amorphous InGaZnO4 with 6.9 × 10¹⁴ OH groups/cm², reaction OH* + EtSH → SEt* + H2O (surface group's replacement), periodic cell with a 1.16 nm² cross section
functional: HSE06-D3(BJ)//r²SCAN+rVV10
remark: not checked against measurements; one patch of a glass that a learned potential made
activation barrier (from the adsorbed state): 0.29 eV
transition-state energy (relative to the separated reactants): -0.47 eV
reverse barrier (from the adsorbed products): 0.40 eV